First-principles data

DFT (r2SCAN) run on Al4 C5 Zr2 (R3̄m), C-site N (NC) (next to 5 Al), 1 out of 15 finished: lattice constant a = 3.328 Å, lattice constant c = 40.98 Å, mean distance from the doped site to its 5 nearest neighbours = 2.056 Å, change in volume per atom = -0.932 %
vdW-DF run on Cu8 P1 (I4/mmm), neutral Cu vacancy (VCu) (next to 11 Cu and 1 P), 27-atom supercell, P-rich conditions (remark: doubtful: it includes the strain energy of another functional's geometry) finished: formation energy = 0.6 eV
DFT-PBEsol run on MoRu4Ni3 (Pmm2) finished: elastic Debye temperature = 460.0 K
DFT-PBEsol run on Ga8 Ni6 Zn1 (R3̄) finished: elastic constant C33 = 309.9 GPa, elastic constant C44 = 64.73 GPa, Poisson's ratio (Hill average) = 0.292, longitudinal speed of sound in a polycrystal = 5.415 km/s, transverse speed of sound in a polycrystal = 2.935 km/s, elastic Debye temperature = 409.9 K
DFT-PBEsol run on As1 Mn1 O1 Rh1 (P4/nmm), O-site N (NO), 1 out of 8 finished: substitution energy = 2.2 eV
DFT (r2SCAN) run on CaF2-type platinum dialuminide, Al-site Li (LiAl), 1 out of 16 finished: density of states within about 0.4 eV of the Fermi level = 0.375 states/eV per atom
DFT (r2SCAN) run on Mg1 Nb1 Pd6 (P4/mmm), Nb-site Ti (TiNb), 1 out of 4 finished: substitution energy = -0.6 eV
PET-OMAD-S (machine-learned potential) run on N1 Ti6 (P3̄1m), neutral N vacancy (VN), 28-atom supercell, N-rich conditions finished: formation energy = 4.4 eV